{"formula": "V_O near the orthorhombic Hf0.5Zr0.5O2(100)/amorphous SiO2 interface", "case": "1.8 Å into the orthorhombic Hf0.5Zr0.5O2 from interface 2, at a site bonded to 1 Hf + 2 Zr", "xc": "TASK", "remark": "one site in one model; a metastable level in HSE06; the same calculation in HSE06 missed its lab check", "Fermi energy, from the orthorhombic Hf0.5Zr0.5O2 VBM, at which charge states 0 and -1 are equally stable [eV]": 4.62, "Fermi energy, from the orthorhombic Hf0.5Zr0.5O2 VBM, at which charge states -1 and -2 are equally stable [eV]": 4.41}
{"formula": "an O vacancy near the interface of orthorhombic Hf0.5Zr0.5O2(100) on amorphous Al2O3", "case": "0.0 Å into the amorphous Al2O3 from interface 1, at a site bonded to 2 Al + 1 Hf + 1 Zr", "xc": "TASK", "remark": "one site in one model; the same calculation in HSE06 missed its lab check", "Fermi energy, from the orthorhombic Hf0.5Zr0.5O2 VBM, at which charge states +1 and 0 are equally stable [eV]": 4.13}